1. ordered Zr0.125Hf0.875Si (Pmmm), at 4 gigapascals: DFT-PBEsol calculated band gap 0.00 eV
2. AgCrO2 (C2/m), on the lattice of NaCrO2: DFT-PBEsol mean distance to the nearest neighbour 2.066 Å, mean distance from the Ag site to its 6 nearest neighbours 2.401 Å
3. TaPtS4 (P2/m): DFT (LDA) volume 18.4 Å³/atom
4. ordered Ga0.5Al0.5P0.5Sb0.5 (Pmm2), under biaxial strain of +2% in the (010) plane, other dimensions fixed: PET-OMat-S+D3(BJ) (machine-learned potential) (remark: without LO-TO splitting) top optical phonon 384 cm-1